Q: What does scalar-relativistic Hartree-Fock give for the helium–technetium neutral-atom pair in isolation (lowest state found, referenced to the free atoms) (remark: not checked against measurements)?
A: The interaction energy (2.2 Å apart) is 0.723 eV, the interaction energy (2.4 Å apart) is 0.496 eV and the interaction energy (2.6 Å apart) is 0.337 eV.

Task: estimate the scalar-relativistic PBE0 result for the tin–xenon neutral-atom pair in isolation (lowest state found, referenced to the free atoms) (remark: not checked against measurements).
Answer: interaction energy (0.8 Å apart) 774.1 eV, interaction energy (0.9 Å apart) 494.3 eV, interaction energy (1 Å apart) 316.8 eV, interaction energy (1.1 Å apart) 207.2 eV, interaction energy (1.2 Å apart) 139.1 eV and interaction energy (1.3 Å apart) 95.60 eV

Q: What does scalar-relativistic r²SCAN give for the beryllium–rhodium neutral-atom pair in isolation (lowest state found, referenced to the free atoms) (remark: not checked against measurements)?
A: The interaction energy (0.9 Å apart) is 45.72 eV, the interaction energy (1 Å apart) is 26.69 eV, the interaction energy (1.1 Å apart) is 15.42 eV, the interaction energy (1.2 Å apart) is 8.710 eV, the interaction energy (1.3 Å apart) is 4.203 eV and the interaction energy (1.4 Å apart) is 1.236 eV.

Q: What does scalar-relativistic ωB97M-V give for the silicon–cesium neutral-atom pair in isolation (lowest state found, referenced to the free atoms) (remark: not checked against measurements)?
A: The interaction energy (2 Å apart) is 3.476 eV, the interaction energy (2.2 Å apart) is 1.280 eV, the interaction energy (2.4 Å apart) is 0.172 eV, the interaction energy (2.6 Å apart) is -0.615 eV and the interaction energy (2.8 Å apart) is -1.244 eV.

Task: estimate the scalar-relativistic MP2 result for the nitrogen–arsenic neutral-atom pair in isolation (lowest state found, referenced to the free atoms) (remark: not checked against measurements).
Answer: interaction energy (1 Å apart) 31.63 eV, interaction energy (1.1 Å apart) 15.18 eV, interaction energy (1.2 Å apart) 5.312 eV, interaction energy (1.3 Å apart) -0.353 eV, interaction energy (1.4 Å apart) -3.407 eV and interaction energy (1.5 Å apart) -4.872 eV

Q: What does scalar-relativistic MP2 give for an isolated pair of neutral Si and Nb atoms (lowest electronic state found, relative to the separate atoms) (remark: not checked against measurements)?
A: The interaction energy (0.6 Å apart) is 628.2 eV, the interaction energy (0.7 Å apart) is 385.1 eV, the interaction energy (0.8 Å apart) is 250.0 eV, the interaction energy (0.9 Å apart) is 164.8 eV, the interaction energy (1 Å apart) is 106.5 eV and the interaction energy (1.1 Å apart) is 67.93 eV.

Q: What does scalar-relativistic ωB97M-V give for an isolated pair of neutral Li and Sr atoms (lowest electronic state found, relative to the separate atoms) (remark: not checked against measurements)?
A: The interaction energy (1.4 Å apart) is 9.527 eV, the interaction energy (1.5 Å apart) is 7.184 eV, the interaction energy (1.6 Å apart) is 5.579 eV, the interaction energy (1.8 Å apart) is 3.643 eV, the interaction energy (2 Å apart) is 2.535 eV and the interaction energy (2.2 Å apart) is 1.792 eV.

Task: estimate the scalar-relativistic LDA result for an isolated pair of neutral H and Rb atoms (lowest electronic state found, relative to the separate atoms) (remark: not checked against measurements).
Answer: interaction energy (0.6 Å apart) 62.08 eV, interaction energy (0.7 Å apart) 38.76 eV, interaction energy (0.8 Å apart) 25.10 eV, interaction energy (0.9 Å apart) 16.73 eV, interaction energy (1 Å apart) 11.33 eV and interaction energy (1.1 Å apart) 7.623 eV

Q: What does scalar-relativistic MP2 give for an isolated pair of neutral F and Y atoms (lowest electronic state found, relative to the separate atoms) (remark: not checked against measurements)?
A: The interaction energy (1.6 Å apart) is -5.274 eV.

Task: estimate the scalar-relativistic LDA result for the nickel–tungsten neutral-atom pair in isolation (lowest state found, referenced to the free atoms) (remark: not checked against measurements; lacks spin-orbit coupling, which matters here).
Answer: interaction energy (1.6 Å apart) 1.337 eV, interaction energy (1.8 Å apart) -2.767 eV and interaction energy (2 Å apart) -3.958 eV

Task: estimate the scalar-relativistic r²SCAN result for a free pair of neutral sodium atoms (lowest state found, referenced to the free atoms) (remark: not checked against measurements).
Answer: interaction energy (2.4 Å apart) -0.185 eV and interaction energy (2.6 Å apart) -0.400 eV

Task: estimate the scalar-relativistic MP2 result for the nickel–antimony neutral-atom pair in isolation (lowest state found, referenced to the free atoms) (remark: not checked against measurements).
Answer: interaction energy (0.7 Å apart) 661.4 eV, interaction energy (0.8 Å apart) 405.2 eV, interaction energy (0.9 Å apart) 254.9 eV, interaction energy (1 Å apart) 158.5 eV, interaction energy (1.1 Å apart) 97.62 eV and interaction energy (1.2 Å apart) 59.69 eV

Q: What does scalar-relativistic r²SCAN give for the sodium–lanthanum neutral-atom pair in isolation (lowest state found, referenced to the free atoms) (remark: not checked against measurements; r2SCAN's free La atom has a configuration that isn't the lowest in CCSD(T))?
A: The interaction energy (1.5 Å apart) is 19.81 eV, the interaction energy (1.6 Å apart) is 14.23 eV, the interaction energy (1.8 Å apart) is 7.058 eV, the interaction energy (2 Å apart) is 3.462 eV, the interaction energy (2.2 Å apart) is 1.650 eV and the interaction energy (2.4 Å apart) is 0.680 eV.

Task: estimate the scalar-relativistic PBE0 result for the scandium–tungsten neutral-atom pair in isolation (lowest state found, referenced to the free atoms) (remark: not checked against measurements; lacks spin-orbit coupling, which matters here).
Answer: interaction energy (1.6 Å apart) 4.686 eV, interaction energy (1.8 Å apart) 0.017 eV and interaction energy (2 Å apart) -1.297 eV

Q: What does scalar-relativistic LDA give for an isolated pair of neutral Al and P atoms (lowest electronic state found, relative to the separate atoms) (remark: not checked against measurements)?
A: The interaction energy (0.125 Å apart) is 9963.5 eV, the interaction energy (0.15 Å apart) is 7326.7 eV, the interaction energy (0.2 Å apart) is 4287.6 eV, the interaction energy (0.25 Å apart) is 2692.2 eV, the interaction energy (0.3 Å apart) is 1797.2 eV and the interaction energy (0.35 Å apart) is 1269.4 eV.

Task: estimate the scalar-relativistic MP2 result for an isolated pair of neutral Sr and Cs atoms (lowest electronic state found, relative to the separate atoms) (remark: not checked against measurements).
Answer: interaction energy (1.6 Å apart) 38.74 eV, interaction energy (1.8 Å apart) 21.35 eV, interaction energy (2 Å apart) 12.37 eV, interaction energy (2.2 Å apart) 7.316 eV, interaction energy (2.4 Å apart) 4.644 eV and interaction energy (2.6 Å apart) 3.208 eV

Task: estimate the scalar-relativistic PBE0 result for the manganese–osmium neutral-atom pair in isolation (lowest state found, referenced to the free atoms) (remark: not checked against measurements).
Answer: interaction energy (0.7 Å apart) 697.6 eV, interaction energy (0.8 Å apart) 389.6 eV and interaction energy (0.9 Å apart) 224.0 eV

Task: estimate the scalar-relativistic CCSD(T) result for the sodium–mercury neutral-atom pair in isolation (lowest state found, referenced to the free atoms) (remark: not checked against measurements).
Answer: interaction energy (2 Å apart) 2.709 eV, interaction energy (2.2 Å apart) 1.352 eV, interaction energy (2.4 Å apart) 0.645 eV, interaction energy (2.6 Å apart) 0.280 eV, interaction energy (2.8 Å apart) 0.096 eV and interaction energy (3 Å apart) 0.008 eV

Q: What does scalar-relativistic ωB97M-V give for the manganese–hafnium neutral-atom pair in isolation (lowest state found, referenced to the free atoms) (remark: not checked against measurements)?
A: The interaction energy (0.7 Å apart) is 651.9 eV, the interaction energy (0.8 Å apart) is 361.9 eV and the interaction energy (0.9 Å apart) is 205.8 eV.

Q: What does scalar-relativistic LDA give for the palladium–cadmium neutral-atom pair in isolation (lowest state found, referenced to the free atoms) (remark: not checked against measurements)?
A: The interaction energy (0.8 Å apart) is 597.6 eV, the interaction energy (0.9 Å apart) is 370.3 eV, the interaction energy (1 Å apart) is 238.4 eV, the interaction energy (1.1 Å apart) is 154.9 eV, the interaction energy (1.2 Å apart) is 100.8 eV and the interaction energy (1.3 Å apart) is 65.22 eV.

Task: estimate the scalar-relativistic Hartree-Fock result for the beryllium–scandium neutral-atom pair in isolation (lowest state found, referenced to the free atoms) (remark: not checked against measurements).
Answer: interaction energy (0.3 Å apart) 870.0 eV, interaction energy (0.35 Å apart) 602.5 eV, interaction energy (0.4 Å apart) 432.3 eV, interaction energy (0.45 Å apart) 321.3 eV, interaction energy (0.5 Å apart) 246.7 eV and interaction energy (0.6 Å apart) 154.6 eV

Task: estimate the scalar-relativistic CCSD(T) result for the sulfur–titanium neutral-atom pair in isolation (lowest state found, referenced to the free atoms) (remark: not checked against measurements).
Answer: interaction energy (1.6 Å apart) 0.593 eV and interaction energy (1.8 Å apart) -3.045 eV

Q: What does scalar-relativistic MP2 give for an isolated pair of neutral Sn and Hg atoms (lowest electronic state found, relative to the separate atoms) (remark: not checked against measurements)?
A: The interaction energy (1.5 Å apart) is 38.91 eV, the interaction energy (1.6 Å apart) is 25.08 eV, the interaction energy (1.8 Å apart) is 10.14 eV, the interaction energy (2 Å apart) is 3.728 eV, the interaction energy (2.2 Å apart) is 1.002 eV and the interaction energy (2.4 Å apart) is -0.067 eV.

Q: What does scalar-relativistic r²SCAN give for the argon–bromine neutral-atom pair in isolation (lowest state found, referenced to the free atoms) (remark: not checked against measurements)?
A: The interaction energy (0.2 Å apart) is 11555.3 eV, the interaction energy (0.25 Å apart) is 7068.7 eV, the interaction energy (0.3 Å apart) is 4597.1 eV, the interaction energy (0.35 Å apart) is 3164.1 eV, the interaction energy (0.4 Å apart) is 2282.1 eV and the interaction energy (0.45 Å apart) is 1672.0 eV.

Q: What does scalar-relativistic LDA give for the sodium–lead neutral-atom pair in isolation (lowest state found, referenced to the free atoms) (remark: not checked against measurements)?
A: The interaction energy (0.6 Å apart) is 764.0 eV, the interaction energy (0.7 Å apart) is 454.3 eV and the interaction energy (0.8 Å apart) is 284.4 eV.

Task: estimate the scalar-relativistic MP2 result for the zinc–gallium neutral-atom pair in isolation (lowest state found, referenced to the free atoms) (remark: not checked against measurements; less sure, as one determinant describes the pair poorly).
Answer: interaction energy (0.9 Å apart) 171.1 eV

Q: What does scalar-relativistic CCSD(T) give for the calcium–xenon neutral-atom pair in isolation (lowest state found, referenced to the free atoms) (remark: not checked against measurements)?
A: The interaction energy (0.7 Å apart) is 640.6 eV, the interaction energy (0.8 Å apart) is 415.5 eV, the interaction energy (0.9 Å apart) is 283.4 eV, the interaction energy (1 Å apart) is 198.5 eV, the interaction energy (1.1 Å apart) is 139.5 eV and the interaction energy (1.2 Å apart) is 98.24 eV.

Task: estimate the scalar-relativistic LDA result for the aluminum–selenium neutral-atom pair in isolation (lowest state found, referenced to the free atoms) (remark: not checked against measurements).
Answer: interaction energy (1.2 Å apart) 31.61 eV, interaction energy (1.3 Å apart) 19.84 eV, interaction energy (1.4 Å apart) 11.46 eV, interaction energy (1.5 Å apart) 5.570 eV, interaction energy (1.6 Å apart) 1.533 eV and interaction energy (1.8 Å apart) -2.851 eV

Q: What does scalar-relativistic PBE0 give for an isolated pair of neutral Na and Te atoms (lowest electronic state found, relative to the separate atoms) (remark: not checked against measurements)?
A: The interaction energy (0.7 Å apart) is 395.9 eV, the interaction energy (0.8 Å apart) is 250.6 eV, the interaction energy (0.9 Å apart) is 156.2 eV, the interaction energy (1 Å apart) is 98.11 eV, the interaction energy (1.1 Å apart) is 63.00 eV and the interaction energy (1.2 Å apart) is 41.52 eV.

Task: estimate the scalar-relativistic r²SCAN result for the beryllium–phosphorus neutral-atom pair in isolation (lowest state found, referenced to the free atoms) (remark: not checked against measurements).
Answer: interaction energy (1.3 Å apart) 5.664 eV, interaction energy (1.4 Å apart) 2.944 eV, interaction energy (1.5 Å apart) 0.897 eV, interaction energy (1.6 Å apart) -0.374 eV and interaction energy (1.8 Å apart) -1.441 eV

Task: estimate the scalar-relativistic ωB97M-V result for an isolated pair of neutral Cs and Os atoms (lowest electronic state found, relative to the separate atoms) (remark: not checked against measurements; lacks spin-orbit coupling, which matters here).
Answer: interaction energy (2 Å apart) 2.785 eV, interaction energy (2.2 Å apart) 0.591 eV, interaction energy (2.4 Å apart) -0.481 eV and interaction energy (2.6 Å apart) -0.997 eV

Q: What does scalar-relativistic r²SCAN give for the argon–barium neutral-atom pair in isolation (lowest state found, referenced to the free atoms) (remark: not checked against measurements)?
A: The interaction energy (0.25 Å apart) is 10265.7 eV, the interaction energy (0.3 Å apart) is 6700.2 eV, the interaction energy (0.35 Å apart) is 4517.7 eV, the interaction energy (0.4 Å apart) is 3178.4 eV, the interaction energy (0.45 Å apart) is 2316.7 eV and the interaction energy (0.5 Å apart) is 1734.5 eV.